Simulation summary

Compound; Symmetry; System; Theory; Mean Fermi velocity [10⁵ m/s]
tetragonal Au2Ti; I4/mmm; (110) biaxial strain, ε = -0.75%; AM05; 1.674